Simulation summary

GGA-PBE run on SnZr2CGe2 (I-4m2), -1.5% biaxial strain in the (001) plane finished: computed band gap = 0.0 eV
r2SCAN meta-GGA run on NbCrN2 (Pmm2), +2.4% uniaxial strain along [001] finished: computed band gap = 0.0 eV